Calculated properties

Within detailed balance with unit sticking on rev-vdW-DF2, NbF5 adsorbed on Si-terminated NbSi2(10-12) (remark: this method missed its lab check on binding energies) is found to have a log10 of the desorption rate constant in s⁻¹ (200 °C) of 10.6, a log10 of the desorption rate constant in s⁻¹ (300 °C) of 11.8 and a log10 of the desorption rate constant in s⁻¹ (400 °C) of 12.6.

Within detailed balance with unit sticking on optB88-vdW//rev-vdW-DF2, SiBr₃N(CH₃)₂(ads) on TaSi₂(101̄2) with Si termination (remark: the same calculation in rev-vdW-DF2 missed its lab check on binding energies) is found to have a log10 of the desorption rate constant in s⁻¹ (200 °C) of 9.3, a log10 of the desorption rate constant in s⁻¹ (300 °C) of 10.8 and a log10 of the desorption rate constant in s⁻¹ (400 °C) of 11.9.

the SiHF₃ adsorbate on Rh(111) was studied in detailed balance with unit sticking on r²SCAN+rVV10//rev-vdW-DF2 (remark: the same calculation in rev-vdW-DF2 missed its lab check on binding energies; some starts fell apart, so it may be short-lived; the slab's lower magnetic state isn't used), where its log10 of the desorption rate constant in s⁻¹ (200 °C) equals 11.9, its log10 of the desorption rate constant in s⁻¹ (300 °C) equals 12.4 and its log10 of the desorption rate constant in s⁻¹ (400 °C) equals 12.7.

CH3NH2 adsorbed on Si-terminated Mo3Si(110) was studied in detailed balance with unit sticking on rev-vdW-DF2 (remark: this method missed its lab check on binding energies), where its log10 of the desorption rate constant in s⁻¹ (200 °C) equals 4.3, its log10 of the desorption rate constant in s⁻¹ (300 °C) equals 6.5 and its log10 of the desorption rate constant in s⁻¹ (400 °C) equals 8.0.

Within detailed balance with unit sticking on RPBE//rev-vdW-DF2, TiF₄(ads) on Al₃Ti(110) with Al termination (remark: the same calculation in rev-vdW-DF2 missed its lab check on binding energies) is found to have a log10 of the desorption rate constant in s⁻¹ (200 °C) of 5.1, a log10 of the desorption rate constant in s⁻¹ (300 °C) of 7.2 and a log10 of the desorption rate constant in s⁻¹ (400 °C) of 8.7.

Within detailed balance with unit sticking on rev-vdW-DF2, NHNH adsorbed on Ru(10-15) (remark: this method missed its lab check on binding energies) is found to have a log10 of the desorption rate constant in s⁻¹ (200 °C) of -15.4, a log10 of the desorption rate constant in s⁻¹ (300 °C) of -9.6 and a log10 of the desorption rate constant in s⁻¹ (400 °C) of -5.6.

MoOI adsorbed on the (110) facet of tetragonal-phase MoSi₂ terminated by molybdenum and silicon was studied in detailed balance with unit sticking on rev-vdW-DF2 (remark: this method missed its lab check on binding energies), where its log10 of the desorption rate constant in s⁻¹ (200 °C) equals -40.5, its log10 of the desorption rate constant in s⁻¹ (300 °C) equals -30.2 and its log10 of the desorption rate constant in s⁻¹ (400 °C) equals -22.9.

AlI₃ on Al/Rh-terminated RhAl(110) was studied in detailed balance with unit sticking on RPBE//rev-vdW-DF2 (remark: the same calculation in rev-vdW-DF2 missed its lab check on binding energies; some starts fell apart, so it may be short-lived), where its log10 of the desorption rate constant in s⁻¹ (200 °C) equals 1.0, its log10 of the desorption rate constant in s⁻¹ (300 °C) equals 3.7 and its log10 of the desorption rate constant in s⁻¹ (400 °C) equals 5.6.